{"formula": "tantalum nitride (TaN)", "sg": "P-6m2, #187", "case": "interstitial boron diffusion, in its equilibrium configuration B kicks out a host N atom and occupies its site", "xc": "r²SCAN+rVV10 on rescaled r²SCAN geometries", "remark": "not checked against measurements; the path seems to pass a lower site, so the real barrier is higher; reaching this path from the most stable site may cost more", "migration barrier for 3D diffusion without ZPE correction [eV]": 2.80, "3D diffusion barrier with r2SCAN zero-point correction [eV]": 2.79}
{"formula": "palladium silicide (Pd2Si)", "sg": "P-62m, #189", "case": "interstitial hydrogen diffusion", "xc": "r²SCAN+rVV10 on rescaled r²SCAN geometries", "remark": "not checked against measurements", "migration barrier for 3D diffusion without ZPE correction [eV]": 0.46, "3D diffusion barrier with r2SCAN zero-point correction [eV]": 0.45}
{"formula": "TaSi2", "sg": "P6222", "case": "F migration by the interstitial mechanism", "xc": "PBEsol on rescaled r²SCAN geometries", "remark": "not checked against measurements", "migration barrier for 3D diffusion without ZPE correction [eV]": 0.50, "3D diffusion barrier with r2SCAN zero-point correction [eV]": 0.47}
{"formula": "vanadium (V)", "sg": "Im-3m, #229", "case": "interstitial hydrogen diffusion", "xc": "RPBE on rescaled r²SCAN geometries", "remark": "the same calculation in r2SCAN missed its lab check on activation energies; run without spin, though r2SCAN would give the crystal moments", "migration barrier for 3D diffusion without ZPE correction [eV]": 0.10, "3D diffusion barrier with r2SCAN zero-point correction [eV]": 0.05}
{"formula": "dititanium nitride (Ti2N)", "sg": "P4_2/mnm, #136", "case": "interstitial fluorine diffusion", "xc": "r2SCAN", "remark": "not checked against measurements", "migration barrier for 3D diffusion without ZPE correction [eV]": 2.22, "migration energy for three-dimensional diffusion including zero-point energy [eV]": 2.25}
{"formula": "Mo", "sg": "Im-3m", "case": "P migration by the interstitial mechanism", "xc": "RPBE on rescaled r²SCAN geometries", "remark": "not checked against measurements; the barrier differs much at the rougher settings that chose the path", "migration barrier for 3D diffusion without ZPE correction [eV]": 0.27, "3D diffusion barrier with r2SCAN zero-point correction [eV]": 0.25}
{"formula": "ruthenium monosilicide (RuSi)", "sg": "Pm-3m, #221", "case": "interstitial carbon diffusion", "xc": "r²SCAN+rVV10 on rescaled r²SCAN geometries", "remark": "not checked against measurements", "migration barrier for 3D diffusion without ZPE correction [eV]": 1.62, "3D diffusion barrier with r2SCAN zero-point correction [eV]": 1.59}
{"formula": "TiAl3", "sg": "I4/mmm", "case": "C migration by the interstitial mechanism", "xc": "PBEsol on rescaled r²SCAN geometries", "remark": "not checked against measurements", "migration barrier for 3D diffusion without ZPE correction [eV]": 2.21, "3D diffusion barrier with r2SCAN zero-point correction [eV]": 2.18}
{"formula": "RhAl", "sg": "Pm-3m", "case": "N migration by the interstitial mechanism", "xc": "PBEsol on rescaled r²SCAN geometries", "remark": "not checked against measurements", "migration barrier for 3D diffusion without ZPE correction [eV]": 0.15, "3D diffusion barrier with r2SCAN zero-point correction [eV]": 0.14}
{"formula": "Pd", "sg": "Fm-3m", "case": "S migration by the interstitial mechanism", "xc": "RPBE on rescaled r²SCAN geometries", "remark": "not checked against measurements; run without spin, though r2SCAN would give the crystal moments", "migration barrier for 3D diffusion without ZPE correction [eV]": 1.03, "3D diffusion barrier with r2SCAN zero-point correction [eV]": 1.01}
{"formula": "niobium (Nb)", "sg": "Im-3m, #229", "case": "interstitial nitrogen diffusion", "xc": "PBEsol on rescaled r²SCAN geometries", "remark": "the same calculation in r2SCAN missed its lab check on diffusivities", "migration barrier for 3D diffusion without ZPE correction [eV]": 1.50, "3D diffusion barrier with r2SCAN zero-point correction [eV]": 1.47}
{"formula": "zirconium nitride (ZrN)", "sg": "Fm-3m, #225", "case": "interstitial chlorine diffusion, in its equilibrium configuration Cl kicks out a host N atom and occupies its site", "xc": "RPBE on rescaled r²SCAN geometries", "remark": "not checked against measurements; the small cell strains the interstitial, raising its energy; the small cell strains the saddle, raising its energy", "migration barrier for 3D diffusion without ZPE correction [eV]": 1.96, "3D diffusion barrier with r2SCAN zero-point correction [eV]": 1.95}
{"formula": "platinum (Pt)", "sg": "Fm-3m, #225", "case": "interstitial carbon diffusion", "xc": "PBEsol on rescaled r²SCAN geometries", "remark": "the same calculation in r2SCAN missed its lab check on diffusivities; run without spin, though r2SCAN would give the crystal moments", "migration barrier for 3D diffusion without ZPE correction [eV]": 1.08, "3D diffusion barrier with r2SCAN zero-point correction [eV]": 1.05}
{"formula": "rhodium (Rh)", "sg": "Fm-3m, #225", "case": "interstitial bromine diffusion", "xc": "r2SCAN", "remark": "not checked against measurements; the small cell strains the interstitial, raising its energy; the small cell strains the saddle, raising its energy", "migration barrier for 3D diffusion without ZPE correction [eV]": 1.28, "migration energy for three-dimensional diffusion including zero-point energy [eV]": 1.27}
{"formula": "IrAl", "sg": "Pm-3m, #221", "case": "interstitial sulfur diffusion", "xc": "PBEsol on rescaled r²SCAN geometries", "remark": "not checked against measurements; the real crystal is probably full of vacancies, unlike this ideal one; the small cell strains the interstitial, raising its energy; the small cell strains the saddle, raising its energy", "migration barrier for 3D diffusion without ZPE correction [eV]": 0.75, "3D diffusion barrier with r2SCAN zero-point correction [eV]": 0.74}
{"formula": "rhodium silicide (RhSi)", "sg": "Pnma, #62", "case": "interstitial boron diffusion", "xc": "r2SCAN", "remark": "not checked against measurements", "migration barrier for 3D diffusion without ZPE correction [eV]": 1.52, "migration energy for three-dimensional diffusion including zero-point energy [eV]": 1.49}
{"formula": "copper dialuminide (CuAl2)", "sg": "I4/mcm, #140", "case": "interstitial boron diffusion", "xc": "RPBE on rescaled r²SCAN geometries", "remark": "not checked against measurements", "migration barrier for 3D diffusion without ZPE correction [eV]": 1.48, "3D diffusion barrier with r2SCAN zero-point correction [eV]": 1.46}
{"formula": "Ti", "sg": "P63/mmc", "case": "O migration by the interstitial mechanism", "xc": "PBEsol on rescaled r²SCAN geometries", "remark": "the same calculation in r2SCAN missed its lab check on diffusivities", "migration barrier for 3D diffusion without ZPE correction [eV]": 2.20, "3D diffusion barrier with r2SCAN zero-point correction [eV]": 2.18}
{"formula": "Ni3Si", "sg": "Pm-3m", "case": "N migration by the interstitial mechanism", "xc": "r²SCAN+rVV10 on rescaled r²SCAN geometries", "remark": "not checked against measurements; reaching this path from the most stable site may cost more", "migration barrier for 3D diffusion without ZPE correction [eV]": 1.21, "3D diffusion barrier with r2SCAN zero-point correction [eV]": 1.17}
{"formula": "ruthenium aluminide (RuAl)", "sg": "Pm-3m, #221", "case": "interstitial carbon diffusion", "xc": "r2SCAN", "remark": "not checked against measurements", "migration barrier for 3D diffusion without ZPE correction [eV]": 1.72, "migration energy for three-dimensional diffusion including zero-point energy [eV]": 1.68}
{"formula": "aluminum (Al)", "sg": "Fm-3m, #225", "case": "interstitial oxygen diffusion", "xc": "PBEsol on rescaled r²SCAN geometries", "remark": "the same calculation in r2SCAN missed its lab check on diffusivities", "migration barrier for 3D diffusion without ZPE correction [eV]": 1.08, "3D diffusion barrier with r2SCAN zero-point correction [eV]": 1.05}
{"formula": "ruthenium (Ru)", "sg": "P6_3/mmc, #194", "case": "interstitial nitrogen diffusion", "xc": "r²SCAN+rVV10 on rescaled r²SCAN geometries", "remark": "the same calculation in r2SCAN missed its lab check on diffusivities", "migration barrier for 3D diffusion without ZPE correction [eV]": 1.24, "3D diffusion barrier with r2SCAN zero-point correction [eV]": 1.24}
{"formula": "nickel (Ni)", "sg": "Fm-3m, #225", "case": "interstitial nitrogen diffusion, ferromagnetic state", "xc": "RPBE", "remark": "this method missed its lab check on diffusivities", "migration barrier for 3D diffusion without ZPE correction [eV]": 1.25, "migration energy for three-dimensional diffusion including zero-point energy [eV]": 1.23}
{"formula": "hafnium nitride (HfN)", "sg": "Fm-3m, #225", "case": "interstitial hydrogen diffusion", "xc": "RPBE on rescaled r²SCAN geometries", "remark": "not checked against measurements", "migration barrier for 3D diffusion without ZPE correction [eV]": 1.33, "3D diffusion barrier with r2SCAN zero-point correction [eV]": 1.31}
{"formula": "titanium aluminide (TiAl)", "sg": "P4/mmm, #123", "case": "interstitial fluorine diffusion", "xc": "r²SCAN+rVV10 on rescaled r²SCAN geometries", "remark": "not checked against measurements; run without spin, though r2SCAN would give the crystal moments", "migration barrier for 3D diffusion without ZPE correction [eV]": 0.72, "3D diffusion barrier with r2SCAN zero-point correction [eV]": 0.70}
{"formula": "TiAlN2", "sg": "I4_1/amd, #141", "case": "interstitial oxygen diffusion, in its equilibrium configuration O kicks out a host N atom and occupies its site", "xc": "RPBE on rescaled r²SCAN geometries", "remark": "not checked against measurements", "migration barrier for 3D diffusion without ZPE correction [eV]": 2.38, "3D diffusion barrier with r2SCAN zero-point correction [eV]": 2.39}
{"formula": "tantalum carbide (TaC)", "sg": "Fm-3m, #225", "case": "interstitial fluorine diffusion, in its equilibrium configuration F kicks out a host C atom and occupies its site", "xc": "RPBE on rescaled r²SCAN geometries", "remark": "not checked against measurements", "migration barrier for 3D diffusion without ZPE correction [eV]": 1.22, "3D diffusion barrier with r2SCAN zero-point correction [eV]": 1.23}
{"formula": "titanium monosilicide (TiSi)", "sg": "Pnma, #62", "case": "interstitial hydrogen diffusion", "xc": "r²SCAN+rVV10 on rescaled r²SCAN geometries", "remark": "not checked against measurements", "migration barrier for 3D diffusion without ZPE correction [eV]": 0.87, "3D diffusion barrier with r2SCAN zero-point correction [eV]": 0.89}
{"formula": "Ta2N", "sg": "P-31m", "case": "O migration by the interstitial mechanism", "xc": "r²SCAN+rVV10 on rescaled r²SCAN geometries", "remark": "not checked against measurements", "migration barrier for 3D diffusion without ZPE correction [eV]": 2.07, "3D diffusion barrier with r2SCAN zero-point correction [eV]": 2.08}
{"formula": "nickel monoaluminide (NiAl)", "sg": "Pm-3m, #221", "case": "interstitial bromine diffusion", "xc": "r²SCAN+rVV10 on rescaled r²SCAN geometries", "remark": "not checked against measurements; the small cell strains the interstitial, raising its energy; the small cell strains the saddle, raising its energy", "migration barrier for 3D diffusion without ZPE correction [eV]": 0.38, "3D diffusion barrier with r2SCAN zero-point correction [eV]": 0.37}
{"formula": "Cu", "sg": "Fm-3m", "case": "P migration by the interstitial mechanism", "xc": "RPBE on rescaled r²SCAN geometries", "remark": "not checked against measurements", "migration barrier for 3D diffusion without ZPE correction [eV]": 0.54, "3D diffusion barrier with r2SCAN zero-point correction [eV]": 0.53}
{"formula": "tungsten disilicide (WSi2)", "sg": "I4/mmm, #139", "case": "interstitial boron diffusion", "xc": "r2SCAN", "remark": "not checked against measurements", "migration barrier for 3D diffusion without ZPE correction [eV]": 2.42, "migration energy for three-dimensional diffusion including zero-point energy [eV]": 2.40}